DFT results

PBEsol gives CrFeB<sub>2</sub>(010) (Pmc2<sub>1</sub>) (12.2 Å film) a ⟨d<sub>NN</sub>⟩ of 1.930 Å, an extent of the slab's atomic coordinates along the surface normal of 11.09 Å and a minimum interatomic distance of 1.680 Å.